DFT results

1. conversion of HF and SiH2(OSiH3)2 to SiH2F(OSiH3) and SiH3(OH) in an aqueous medium, undissociated solutes at 1 mol L⁻¹ in pure water, no explicit solvent molecules: ωB97M-V/C-PCM//B3LYP-D4 (remark: checked against only a few measurements) Gibbs energy of reaction at 25 °C -24.3 kJ/mol
2. HfN (Fm-3m), Ag migration by the vacancy mechanism, on Hf's site, paired with a vacancy of Hf: r2SCAN meta-GGA (remark: not checked against measurements) solute-vacancy binding energy (positive if they attract) -0.02 eV
3. MFM capacitor of tetragonal (P4mm) PbTiO3 (001) with its Ru-terminated RuAl(001) top and bottom electrodes shorted, 17 cation layers, PbO-terminated, CsCl-type RuAl strained to match the film, abrupt interfaces, single domain: LDA on r2SCAN+rVV10 geometries (remark: not checked against measurements; the electrode is strained by up to 8.0%; a band edge may be pinned at the Fermi level) out-of-plane electric field in the film (negative if it opposes the polarization) 0.3 MV/cm
4. H-covered Si(001)-2×1, with one Ge atom just under the site, reaction H* + H* → H2(g) (recombinative desorption) at the two atoms of one dimer (Si-H and Si-H), cell cross-section 2.36 nm² parallel to the surface: transition-state theory on RPBE//r2SCAN+rVV10 (remark: r2SCAN+rVV10 missed its lab check on barriers) log10 of the rate constant of crossing the barrier in s⁻¹ (400 °C) -5.0, log10 of the rate constant of crossing the barrier in s⁻¹ (600 °C) -0.8, log10 of the rate constant of crossing the barrier in s⁻¹ (800 °C) 1.9, log10 of the rate constant of crossing the barrier in s⁻¹ (1000 °C) 3.7
5. bare cobalt(0001), reaction MoO2Cl2 → MoO2Cl* + Cl* at a full inhibitor layer of aniline (bound by aniline → C6H6N* + ½ H2; 2.0 per nm²), less one molecule per cell,, cell footprint 1.47 nm²: optB88-vdW//r2SCAN+rVV10 (remark: not checked against measurements; from a constrained structure, not a true saddle) transition-state energy (relative to the separated reactants) -2.39 eV, activation barrier (from the adsorbed state) 0.32 eV
6. a-InGaZnO (In:Ga:Zn = 1:1:2), O atom (bonded to 2 In, 1 Ga and 1 Zn; 2.79 Å from the defect) at an O vacancy (charge 0; the missing O was bonded to 1 In, 1 Ga and 2 Zn; nearest metals Zn at 1.6 Å, In at 1.9 Å, Zn at 2.3 Å, Ga at 2.5 Å and Zn at 3.2 Å): r2SCAN meta-GGA (remark: not checked against measurements; a learned potential made the glass; it may ionize in a larger cell; includes a lasting rearrangement of the glass; with the core hole its sign may differ) initial-state O 1s binding-energy shift (relative to its element's mean in the defect-free film) -0.37 eV, initial-state O 1s binding-energy shift (relative to the same atom without the defect) -0.04 eV
7. amorphous HfO2 with 6.7 OH/nm², reaction O-H* + HfCp(NMe2)3 → O-Hf(C5H5)(NMe2)2* + HNMe2 (HfCp(NMe2)3 = (cyclopentadienyl)tris(dimethylamido)hafnium) at a full inhibitor layer of aniline (bound by aniline + OH* → C6H6N* + H2O; 4.2 per nm²), less one molecule per cell,, cell footprint 1.19 nm²: r2SCAN+rVV10 (remark: a surface atom is drawn up, over an unknown barrier; an unconfirmed saddle; one patch of a glass that a learned potential made) Bader charge of the reacting O atom at the transition state -1.25 e, Bader charge of the reacting H atom at the transition state 0.49 e, Bader charge of the reacting Hf atom at the transition state 2.36 e, Bader charge of the reacting N atom at the transition state -1.22 e
8. an intermediate of the gas-phase ligand exchange B(CH3)3 + Zn(C2H5)2 → B(CH2CH3)(CH3)2 + Zn(C2H5)(CH3), singlet, with both the old and the new bonds: ωB97M-V//ωB97X-D3(BJ) (remark: not checked against measurements) enthalpy at 298 K relative to the separated reactants 1.0 kJ/mol